First-principles data

Q: What does DFT-PBEsol give for Fe3Ir8 (space group C2/m)?
A: The mean atomic volume is 13.3 Å³/atom.

Q: What does DFT (LDA) give for MgHg₄SeTe₄ (space group Imm2, #44)?
A: The heat of formation is -0.26 eV per atom.

Task: estimate the r2SCAN+rVV10 result for W₃Au (space group Pm3̄n, #223).
Answer: heat of formation 0.37 eV per atom

Task: estimate the DFT-PBEsol result for Ba2Sr2Se3Te (space group Pmmm) (-2% biaxial strain in the (001) plane).
Answer: average electron effective mass 0.35 m0

Task: estimate the SevenNet-l3i5 (machine-learned potential) result for Ru₄GaGe₃ (space group R3, #146) (remark: without LO-TO splitting).
Answer: top zone-centre optical mode 275 1/cm

Task: estimate the DFT-r2SCAN result for SnGe₁₄Si (space group R3m, #160).
Answer: mean atomic volume 23.4 Å³/atom

Q: What does DFT-PBEsol give for MgV₂ZrO₆ (space group R3, #146) ((0001)-layered antiferromagnetic order)?
A: The mean atomic volume is 10.4 Å³/atom.

Q: What does DD-r2SCANH give for GaAl₆BN₈ (space group P3m1, #156) (in the unit cell of InAl₆BN₈)?
A: The calculated lowest direct bandgap is 5.419 eV.

Q: What does DFT-PBEsol give for Ba2Pt4In3Ga (space group P-4m2)?
A: The heat of formation is -0.66 eV per atom.

Q: What does DFT-PBEsol give for Ba₂BiNbO₆ (space group C2/m, #12)?
A: The modulus of rigidity (Hill average) is 43.65 GPa, the E_Hill is 118.0 GPa, the Poisson's ratio νH in the Hill approximation is 0.352, the aggregate compressional wave velocity VP is 5.147 km/s and the shear sound speed (polycrystalline) is 2.460 km/s.

Task: estimate the PET-OMat-S (machine-learned potential) result for FeCu₂Co₂Pt₄ (space group Cm, #8).
Answer: heat of formation -0.10 eV per atom

Q: What does DFT-PBEsol give for TiNiZn₄Cd₂ (space group P4/mmm, #123)?
A: The R(589 nm) is 63.35 %, the index of refraction n for 589 nm light is 4.059, the optical constant k at λ = 589 nm is 4.326, the index of refraction n for 193 nm light is 0.557 and the optical constant k at λ = 193 nm is 2.148.

Q: What does vdW-DF-C09 give for C₁₀CdMn₂O₁₀ (space group P1̄, #2) (remark: doubtful)?
A: The average electron effective mass is 3.09 m0.

Task: estimate the WC result for Hf₆ZnBi₂ (space group P6̄2m, #189).
Answer: mean atomic volume 21.5 Å³/atom

Task: estimate the SevenNet-l3i5 (machine-learned potential) result for La₂TaNbO₈ (space group C2, #5).
Answer: heat of formation -3.18 eV per atom

Q: What does DFT-HSE06 give for Rb₄O₈ICl₃ (space group Imm2, #44)?
A: The calculated lowest direct bandgap is 3.107 eV.

Q: What does DFT-HSE06 give for Zr₅TaRu₈Ga₂ (space group P2/m, #10) ((100) plane strained biaxially by +1.6%)?
A: The mean atomic volume is 16.3 Å³/atom.

Task: estimate the GW (G₀W₀@LDA) result for CdI2-type MgI2 (space group P-3m1).
Answer: calculated lowest direct bandgap 5.267 eV

Q: What does DFT-PBEsol give for Fe₉Ge (space group C2/m, #12) (uniaxially strained by +1.6% along [001]) (remark: doubtful)?
A: The electronic density of states near the Fermi level (within about 0.2 eV) is 0.810 states/eV per atom.

Task: estimate the DFT-HSE06 result for Zr₃TiO₈ (space group P4̄3m, #215).
Answer: calculated energy gap 5.21 eV

Q: What does DFT-PBEsol give for Na₂MnSiSe₄ (space group P4̄, #81) ((100) plane strained biaxially by +0.5%)?
A: The net magnetization is 0.00 μB/atom.

Task: estimate the HSE06+D3 result for C6H11NSe5 (space group P1).
Answer: lattice parameter along the a axis 6.337 angstrom, lattice constant b 6.882 angstrom, cell length c 7.575 angstrom, calculated density 2.697 g/cm³, avg. NN distance rNN 1.266 angstrom and minimum first-shell distance around H 1.034 angstrom

Task: estimate the MACE-MPA-0 (machine-learned potential) result for TaNb₂Mn₃ (space group I4/mmm, #139) (67% unlike-species pairs, I4/mmm ordering).
Answer: heat of formation -0.21 eV per atom

Task: estimate the PET-MAD-S 1.6 (machine-learned potential) result for V2Ir3Zn (space group P4/mmm) (remark: without LO-TO splitting).
Answer: top zone-centre optical mode 299 1/cm